* product adduct in the gas-phase ligand-exchange reaction of AlF3 with SiH(CH3)3 to give AlHF2 and SiF(CH3)3, singlet state: PW6B95-D3(BJ)//ωB97X-D3(BJ) (remark: not checked against measurements) enthalpy at 298 K relative to the separated reactants -79.7 kJ/mol
* oxidative-addition intermediate in the homogeneous gas reaction between CoCl2 and N2H4 that produces Co(NH2)2Cl2, quartet, with both the old and the new bonds: PW6B95-D3(BJ)//ωB97X-D3(BJ) (remark: not checked against measurements) enthalpy at 298 K relative to the separated reactants -115.7 kJ/mol
* product complex of the gas-phase ligand exchange Ir(acac)(cod) + Al(CH3)2Cl → Ir(cod)Cl + Al(acac)(CH3)2, singlet; acac: acetylacetonate, cod: 1,5-cyclooctadiene: PBE0-D3(BJ)//ωB97X-D3(BJ) (remark: not checked against measurements) enthalpy at 298 K relative to the separated reactants -166.0 kJ/mol
* product complex of the gas-phase protolysis Ti(N(CH3)2)2Cl2 + HCOOH → Ti(N(CH3)2)(HCOO)Cl2 + HN(CH3)2, singlet state: PBE0-D3(BJ)//ωB97X-D3(BJ) (remark: not checked against measurements) enthalpy at 298 K relative to the separated reactants -111.9 kJ/mol
* product adduct in the gas-phase ligand-exchange reaction of WH3(O)F with SiH4 to give WH4(O) and SiH3F, singlet state: r2SCAN-D4//ωB97X-D3(BJ) (ωB97X-V for some structures) (remark: not checked against measurements) enthalpy at 298 K relative to the separated reactants -32.0 kJ/mol
* gas-phase adduct of BBr(OH)2 with H2O preceding protonolysis to B(OH)3 and HBr, singlet state: PW6B95-D3(BJ)//ωB97X-D3(BJ) (remark: not checked against measurements) enthalpy at 298 K relative to the separated reactants -28.3 kJ/mol
* pre-reaction adduct for gas-phase formation of SiCl(OCH3)2(CH2CH2CH3) and Si(OCH3)(OSiH3)3 from Si(OCH3)3(CH2CH2CH3) and SiCl(OSiH3)3, singlet; second reactant: a molecular model of a chloride; surface modeled: silica: ωB97M-V//ωB97X-D3(BJ) (remark: not checked against measurements) enthalpy at 298 K relative to the separated reactants -39.9 kJ/mol
* gas-phase product complex Sn(N(CH3)2)3I·HN(CH3)2 from the protonolysis Sn(N(CH3)2)4 + HI, singlet state: r2SCAN-D4//ωB97X-D3(BJ) (remark: not checked against measurements) enthalpy at 298 K relative to the separated reactants -149.5 kJ/mol
* reactant complex of the gas-phase insertion SiH(N(CH3)2)3 + GeH2 → CH3N(CH3)Si(GeH3)(N(CH3)2)N(CH3)CH3, singlet state: PBE0-D3(BJ)//ωB97X-D3(BJ) (remark: not checked against measurements) enthalpy at 298 K relative to the separated reactants -101.9 kJ/mol
* reactant complex of the gas-phase protolysis Cu(P(CH3)3)(acac) + HCOOH → Cu(P(CH3)3)(HCOO) + Hacac, singlet; Hacac: acetylacetone (enol), acac: acetylacetonate: ωB97M-V//ωB97X-D3(BJ) (remark: not checked against measurements) enthalpy at 298 K relative to the separated reactants -64.7 kJ/mol
* reactant complex of the gas-phase protolysis MgCp2 + CH3OH → Mg(CH3O)Cp + CpH, singlet state: r2SCAN-D4//ωB97X-D3(BJ) (remark: not checked against measurements) enthalpy at 298 K relative to the separated reactants -40.6 kJ/mol
* the reactant complex of the gas-phase protolysis Ti(OH)F3 + H2O → Ti(OH)2F2 + HF, singlet: PBE0-D3(BJ)//ωB97X-D3(BJ) (remark: not checked against measurements) enthalpy at 298 K relative to the separated reactants -39.6 kJ/mol
* intermediate of the gas-phase ligand exchange Ru(CH3)Cp(CO)2 + GeH4 → RuHCp(CO)2 + GeH3CH3, singlet state, reacting bonds present: old Ru–C and new Ru–H only: PBE0-D3(BJ)//ωB97X-D3(BJ) (remark: not checked against measurements) enthalpy at 298 K relative to the separated reactants 163.8 kJ/mol
* gas-phase adduct of Al(NH2)2Cl with NH3 preceding protonolysis to Al(NH2)3 and HCl, singlet state: r2SCAN-D4//ωB97X-D3(BJ) (remark: not checked against measurements) enthalpy at 298 K relative to the separated reactants -103.1 kJ/mol
* reactant complex of the gas-phase ligand exchange Ti(CH3)2Cp2 + AlCl3 → Ti(CH3)2CpCl + AlCpCl2, singlet state: ωB97M-V//ωB97X-D3(BJ) (remark: not checked against measurements) enthalpy at 298 K relative to the separated reactants -92.3 kJ/mol
* the reactant complex of the gas-phase oxidative addition CuI + CH3OH → CuH(CH3O)I, singlet: PBE0-D3(BJ)//ωB97X-D3(BJ) (remark: not checked against measurements) enthalpy at 298 K relative to the separated reactants -103.6 kJ/mol
* reactant complex of the gas-phase protolysis Pt(CH3O)(CH3)2Cp + CH3OH → Pt(CH3O)2(CH3)Cp + CH4, singlet state: PW6B95-D3(BJ)//ωB97X-D3(BJ) (remark: not checked against measurements) enthalpy at 298 K relative to the separated reactants -40.3 kJ/mol
* product complex of the gas-phase abstraction NbH3Cp2 + Cl → NbH2Cp2 + HCl, doublet spin state: r2SCAN-D4//ωB97X-D3(BJ) (remark: not checked against measurements) enthalpy at 298 K relative to the separated reactants -212.5 kJ/mol
* gas-phase WOF4 + SiH3 abstraction product complex before separation into WOF3 and SiH3F, doublet spin state: PW6B95-D3(BJ)//ωB97X-D3(BJ) (remark: not checked against measurements; strong spin-orbit coupling is left out) enthalpy at 298 K relative to the separated reactants -142.7 kJ/mol
* reactant complex of the gas-phase protolysis Pt(MeCp)(CH3)Cl2 + HCl → Pt(MeCp)Cl3 + CH4, singlet state: PW6B95-D3(BJ)//ωB97X-D3(BJ) (remark: not checked against measurements) enthalpy at 298 K relative to the separated reactants -33.2 kJ/mol
* pre-reaction complex of the gas-phase ligand exchange SiHCl2CH3 + Al(CH3)3 → SiHCl(CH3)2 + Al(CH3)2Cl, singlet state: r2SCAN-D4//ωB97X-D3(BJ) (remark: not checked against measurements) enthalpy at 298 K relative to the separated reactants -26.1 kJ/mol
* the reactant complex of the gas-phase reaction Hf(CH3O)(MeCp)2(CH3) + cyclo[OSiH2OSiH2OSiH2] → Hf(OSiH2OSiH2OSiH2OCH3)(MeCp)2(CH3), singlet; second reactant: a molecular model of a siloxane ring of three Si; surface modeled: silica: PW6B95-D3(BJ)//ωB97X-D3(BJ) (remark: not checked against measurements) enthalpy at 298 K relative to the separated reactants -35.6 kJ/mol
* gas-phase adduct of Mo(NH2)3Cl with NH3 preceding protonolysis to Mo(NH2)4 and HCl, multiplicity = 3: PBE0-D3(BJ)//ωB97X-D3(BJ) (remark: not checked against measurements) enthalpy at 298 K relative to the separated reactants -81.4 kJ/mol
* product adduct in the gas-phase ligand-exchange reaction of WO2(C2H5)Cl with Zn(C2H5)2 to give WO2(C2H5)2 and Zn(C2H5)Cl, singlet state: ωB97M-V//ωB97X-D3(BJ) (remark: not checked against measurements) enthalpy at 298 K relative to the separated reactants -111.1 kJ/mol